With LAK on r2SCAN geometries, we obtain for an O atom (bonded to 2 In and 1 Ga; 3.89 Å from the defect) at an O vacancy (charge +2; the missing O was bonded to 3 In; nearest metals In at 2.3 Å, In at 2.5 Å, In at 2.7 Å, Ga at 3.2 Å and Ga at 3.6 Å) in InGaZnO4 in a low-density amorphous state at 4.75 g/cm³ (remark: such values missed their lab check; a learned potential made the glass) a quadrupole coupling C_Q of ¹⁷O of 4.08 MHz.